A surface Cu atom (bonded to H and 9 Cu; level with the adsorbate-free surface's top heavy atom; one of 2 alike) beside the adsorbed product of the step NH2* → NH* + H* (earlier: NH2 is adsorbed alone) on bare (111)-oriented copper surface (coverage = 1.14/nm2) was studied in r²SCAN on r²SCAN+rVV10 geometries (remark: the product may have lower forms), where its Bader charge on Cu in the ground state equals 0.07 e and its final-state Bader charge of Cu, including the core-hole charge equals 0.55 e.